{"compound": "amorphous Al2O3 with 7.2 F per nm²", "system": "surface Al atom (bonded to 4 O and F, and to N of the adsorbate; 1.7 Å below the adsorbate-free surface's top heavy atom) beside intact adsorbed aniline, coverage 0.90 per nm²", "method": "PBEsol ΔSCF on r2SCAN+rVV10 geometries", "remark": "its lab check passed, but had no case like this; one small patch, and a learned potential made the glass; the surface is metastable, as it has a lower form; its calibration, in a metal, may not carry over; a bond of the surface opens", "Al 2p3/2 BE (vs. E_vac of the adsorbate-free surface, one-point calibration to experiment) [eV]": 81.21}